Q: What does r2SCAN give for Ni3V2Si (P63/mmc)?
A: The K_0 is 215 GPa.